First-principles data

With DFT-LDA, we obtain for monoclinic KRbLaYTe3S (space group Pm, No. 6) a formation energy of -1.6 eV atom⁻¹.
With DFT (PBEsol), we obtain for tetragonal In2AlPSb2 (space group I-4m2, No. 119) (at the lattice parameters of In2GaPSb2) (remark: doubtful: the gap is so narrow that the bands may be inverted) a m_h* (harmonic average over directions) of 0.064 m_0.
Calculations on trigonal K2ThBr6 (space group P-31m, No. 162) (uniaxially strained by +1% along [11-20]) with HSE06+D3(BJ) yield a minimum optical phonon frequency ω_min at the Γ point (imaginary modes negative) of -28.24 cm⁻¹.
With DFT (PBEsol), we obtain for tetragonal MgBr2 (space group I-42d, No. 122) (at the lattice parameters of MgCl2) an average nearest-neighbor distance of 2.497 Å and an average distance from the Br site to its 2 nearest neighbors of 2.497 Å.
With TM, we obtain for tetragonal In3NSb2 (space group I-4m2, No. 119) a volume per atom of 27 Å³/atom.
With rev-vdW-DF2, we obtain for rhombohedral ordered Hg0.25Zn0.75S0.75Te0.25 (space group R3m, No. 160) (uniaxially strained by -0.8% along [1-100]) a calculated band gap E_g of 0.0 eV.
With PBEsol+D3(BJ), we obtain for rhombohedral Ba2La4SO7 (space group R3m, No. 160) a calculated band gap E_g of 3.4 eV.
Calculations on ScInBiO2 (space group I4mm) with SevenNet-0 (machine-learned potential) yield a highest Gamma-point phonon wavenumber of the calculated cell of 652.7 cm⁻¹.